Simulation summary

Compound & Space group & Case & Method & Remark & Result \\
\hline
(11-20)-oriented AgAuIn2O4 surface & No. 187 & thickness t = 8.2 Å & PBE+D3 & - & density of states within about 0.2 eV of the Fermi energy 0.092 states/eV per atom \\
(111)-oriented LaIn3 surface & No. 221 & thickness t = 8.1 Å & DFT-PBE & - & density of states within about 0.2 eV of the Fermi energy 0.905 states/eV per atom \\
Th2Cu & - & (101) film, about 9 Å thick & DFT-PBEsol & - & density of states within about 0.2 eV of the Fermi energy 1.359 states/eV per atom \\
(11-20)-oriented RbLi4La surface & No. 191 & thickness t = 7.8 Å & PW91 & - & density of states within about 0.2 eV of the Fermi energy 0.792 states/eV per atom \\
TaMo & - & (010) film, about 9 Å thick ({110} on the underlying cubic axes), with Nb for the outermost Ta & DFT (LDA) & - & density of states within about 0.2 eV of the Fermi energy 0.856 states/eV per atom \\
MgCuAl2 & Cmcm & (001) surface, 7.1 Å film & PBE+D3(BJ) & - & density of states within about 0.2 eV of the Fermi energy 0.368 states/eV per atom \\
H2CoO2 & No. 164 & ultrathin sheet, 1 monolayer & r²SCAN+rVV10 & doubtful: the average over energy may be far from the value at the Fermi level itself, and can even change the other way & density of states within about 0.2 eV of the Fermi energy 0.960 states/eV per atom \\
vanadium dioxide (VO2) & - & (001)-cut slab, thickness ≈ 7 Å & revPBE & - & density of states within about 0.2 eV of the Fermi energy 0.441 states/eV per atom; spin polarization near the Fermi level 97.31 %; maximum local spin moment 1.013 Bohr magnetons \\
MgSn & Pmmn & - & DFT-PBE & - & density of states within about 0.2 eV of the Fermi energy 0.467 states/eV per atom \\
Ga2Se2Te & R-3m & sheet, 1 layer & rev-vdW-DF2 & - & density of states within about 0.2 eV of the Fermi energy 0.281 states/eV per atom \\
FePd & R-3m & (11-20) surface, 5.3 Å film & DFT-PBEsol & - & density of states within about 0.2 eV of the Fermi energy 0.857 states/eV per atom; spin polarization near the Fermi level -68.04 % \\
RuNi7Si4 & C2/m & (100) surface, 5.1 Å film & DFT-PBE & - & density of states within about 0.2 eV of the Fermi energy 0.951 states/eV per atom \\
CoNiB2 & No. 12 & - & DFT-PBEsol & - & density of states within about 0.2 eV of the Fermi energy 0.478 states/eV per atom \\
(010)-oriented α-zirconium monosilicide surface & No. 62 & thickness t = 7.6 Å & DFT (LDA) & - & density of states within about 0.2 eV of the Fermi energy 0.491 states/eV per atom \\
ditantalum silicide (Ta2Si) & No. 140 & (101) surface plane, thickness t = 5.9 Å & DFT-PBEsol & - & density of states within about 0.2 eV of the Fermi energy 0.869 states/eV per atom \\
Cd2SSe & R-3m & - & DFT-PBE & doubtful & density of states within about 0.2 eV of the Fermi energy 0.109 states/eV per atom \\
NiAl & - & (110) film, about 12 Å thick, with Sn for the outermost Al & DFT-PBEsol & - & density of states within about 0.2 eV of the Fermi energy 0.495 states/eV per atom \\
(110)-oriented PtNi4Al5 surface & No. 123 & thickness t = 8.2 Å & DFT-PBEsol & - & density of states within about 0.2 eV of the Fermi energy 0.478 states/eV per atom \\
TiW2 & C2/m & (001) surface, 9.0 Å film & DFT-PBE & - & density of states within about 0.2 eV of the Fermi energy 0.992 states/eV per atom \\
CSi2 & No. 156 & - & DFT (LDA) & - & density of states within about 0.2 eV of the Fermi energy 0.216 states/eV per atom \\
Ca2CuO2Cl2 & I4/mmm & - & AM05 & - & density of states within about 0.2 eV of the Fermi energy 0.124 states/eV per atom \\
TiRhCoAl & P4mm & (110) surface, 4.2 Å film & RPBE & - & density of states within about 0.2 eV of the Fermi energy 0.758 states/eV per atom \\
orthorhombic copper germanium selenide & No. 44 & - & DFT-PBEsol & - & density of states within about 0.2 eV of the Fermi energy 0.177 states/eV per atom \\
CrNbC2 & - & (11-20)-cut slab, roughly 7 angstroms thick, using the ordered phase's crystallographic axes, outermost chromium atoms replaced by hafnium & revPBE & doubtful & density of states within about 0.2 eV of the Fermi energy 0.555 states/eV per atom \\